{"formula": "Zr4AlIn", "sg": "P-6m2", "xc": "GGA-PBEsol", "average volume per atom [Å^3/atom]": 20.8}
{"formula": "trigonal lanthanum yttrium lutetium oxide (LaYLu2O6)", "sg": "P-3m1", "xc": "LDA", "remark": "doubtful: it includes the strain energy of another functional's geometry", "formation energy from the elements [eV/atom]": -3.77}
{"formula": "full-Heusler NbFe2Al", "sg": "Fm-3m", "case": "biaxial ε_∥ = -0.75%, (001) plane", "xc": "PET-OMat-S (machine-learned potential)", "average volume per atom [Å^3/atom]": 12.8}
{"formula": "MgAgAs-type TiPtGe", "case": "+1.6% uniaxial strain parallel to [001]", "xc": "GW (G0W0@PBE)", "calculated direct band gap [eV]": 2.082}